{"formula": "α-PbO2-type GeO2", "sg": "Pbcn", "case": "(001) surface, ending in O over Ge, from the bulk band edges", "xc": "HSE06", "ionization potential (IP) [eV]": 8.94}
{"formula": "SnZrF6", "sg": "P2/c, no. 13", "case": "(011) face, F-terminated, with F and ZrF beneath", "xc": "r²SCAN+rVV10", "surface energy γ [J/m2]": 0.49}
{"formula": "SrZrN2", "sg": "R-3m", "case": "(10-14) surface, ending in N over SrZr", "xc": "r2SCAN", "Δz of surface N (positive away from the slab center) [Å]": -0.15}
{"formula": "diamond-cubic Si", "case": "vacancy-assisted diffusion of substitutional In on Si sites, charge state -1", "xc": "RPA+ on HSE06's orbitals", "remark": "In r2SCAN, at the lowest form, the triplet lies only +0.02 eV from the closed shell before it relaxes, and it has a path only in the smaller cell; r2SCAN's value in the smaller cell, where this and the later corrections are taken, differs from the larger cell's by 0.20 eV; The program warned of gap_may_close; this method missed its lab check", "E_m (3D) [eV]": 2.25}
{"formula": "Cu2MnGeS4", "sg": "Pmn21", "case": "(120) surface, ending in CuS over MnS and S", "xc": "r2SCAN", "m_loc of the uppermost Mn sites [Bohr magnetons]": 4.13}
{"formula": "Al3Co5", "sg": "Cmmm, no. 65", "case": "(010) face, Co3Al-terminated, with Co2Al2 beneath and, on the other side, Co2Al2-terminated, with Co3Al beneath", "xc": "r2SCAN", "average surface energy [J/m2]": 2.30, "tensile surface stress averaged over both faces and all in-plane directions [N/m]": 2.2}
{"formula": "MnSeO3", "sg": "P21/c, no. 14", "case": "(010) face, terminated by Se (out of SeO), with half a plane of Mn2O4, O (out of SeO), O, Mn, O, SeO, SeO, O, Mn, O and SeO beneath, from the bulk band edges", "xc": "HSE06", "ionization potential (IP) [eV]": 6.65}
{"formula": "HgCs3Br5", "sg": "Pnma, no. 62", "case": "(001) face, Br-terminated, with Br and 2 Cs beneath, from the bulk band edges", "xc": "HSE06", "ionization potential (IP) [eV]": 7.19}
{"formula": "TlOsO3", "sg": "R-3", "xc": "r²SCAN+rVV10", "closest Os–O contact distance [Å]": 1.96, "closest Tl–O contact distance [Å]": 2.51}
{"formula": "FeLa3SiS7", "sg": "P63, no. 173", "case": "(11-20) face, La-terminated, with La and S beneath", "xc": "r2SCAN", "mean in-plane tensile surface stress [N/m]": 0.4}
{"formula": "anti-Ruddlesden-Popper Ca4Sb2O", "case": "paired Ca-on-Sb and Sb-on-Ca antisites, charge: 0", "xc": "r²SCAN+rVV10", "ΔE for site exchange of a nearby atom pair [eV]": 8.02}
{"formula": "Bi2Sr2O2S3", "sg": "C2/m, no. 12", "case": "N on the S site (NS), 4i position, fractional coordinates 0.37, 0, 0.29", "xc": "HSE06", "charge-state transition level (0/−1) referenced to the VBM [eV]": 0.34, "charge-state transition level (0/−1) under the CBM [eV]": 1.74}
{"formula": "m-ZrO2", "case": "Si-Ti pair (SiZr–TiZr)", "xc": "HSE06", "remark": "some electrons of Si_Zr–Ti_Zr(-3) may be the host's own; shallow levels aren't counted", "lowest stable q [e]": -3}
{"formula": "CdKGeAs2", "sg": "P-1, no. 2", "case": "(010) face, Cd-terminated, with 2 As beneath, from the bulk band edges", "xc": "r²SCAN+rVV10", "ionization potential (IP) [eV]": 3.93}
{"formula": "zincblende CuCl", "sg": "F-43m, no. 216", "case": "(110) face, terminated by half a plane of CuCl, with CuCl beneath, from the bulk band edges", "xc": "HSE06", "electron affinity χ [eV]": 3.80}
{"formula": "PdSO4", "sg": "Cc, no. 9", "xc": "r²SCAN+rVV10", "layer thickness z_max − z_min from atomic coordinates [Å]": 1.79, "relaxation strain of the exfoliated layer [%]": 0.0, "bulk interlayer spacing [Å]": 4.38, "closest interlayer contact distance [Å]": 2.96}